Computed values

Calculations on Mg4Au2Zn (R-3m) with r2SCAN yield an Au 5d electron count per atom (filled states) of 9.8, a centroid of the occupied Au 5d PDOS (EF = 0) of -5.29 eV, a Zn 3d electron count per atom (filled states) of 10 and a centroid of the occupied Zn 3d PDOS (EF = 0) of -7.81 eV.